With optB88-vdW, we obtain for Sr<sub>6</sub>N<sub>2</sub>BiAs (Fm-3m, no. 225) (remark: doubtful: the gap is so narrow that the bands may be inverted) a harmonic average of the effective mass of holes over crystal directions of 0.151 m_0.

With LDA, we obtain for CH<sub>6</sub>BF<sub>4</sub>N<sub>3</sub> (R3m, no. 160) (remark: doubtful) a harmonic average of the effective mass of holes over crystal directions of 3.696 m_0.

With rVV10, we obtain for C<sub>14</sub>H<sub>14</sub>N<sub>4</sub>O<sub>4</sub> (P-1, no. 2) (pressure: 2 GPa) (remark: doubtful) a harmonic average of the effective mass of holes over crystal directions of 7.819 m_0.

With GLLB-SC, we obtain for CdZn5STe3Se2 (Pm) a harmonic average of the effective mass of holes over crystal directions of 0.274 m_0.

With optB86b-vdW, we obtain for SiN2 (Pa-3) (remark: doubtful) a harmonic average of the effective mass of holes over crystal directions of 0.722 m_0.

Calculations on naphthalene (C<sub>10</sub>H<sub>8</sub>) (pressure: 1 GPa) with r2SCAN+D3(BJ) yield a harmonic average of the effective mass of holes over crystal directions of 2.026 m_0.

With MVS, we obtain for orthopyroxene MgGeO<sub>3</sub> a harmonic average of the effective mass of holes over crystal directions of 5.797 m_0.

With r²SCAN, we obtain for Fr<sub>2</sub>NiH<sub>4</sub> (I4/mmm, no. 139) (pressure: 1.5 GPa) (remark: doubtful) a harmonic average of the effective mass of holes over crystal directions of 6.558 m_0.